First-principles data

rhombohedral ScV3O6 [R3] by OFR2 (remark: doubtful: it includes the strain energy of another functional's geometry) → energy of mixing from V2O3 and Sc2O3 in the R-3c structure 21.39 meV/atom
rhombohedral ScVO3 [R3c] by PBEsol+U (remark: doubtful: it includes the strain energy of another functional's geometry) → energy of mixing from V2O3 and Sc2O3 in the R-3c structure -6.135 meV/atom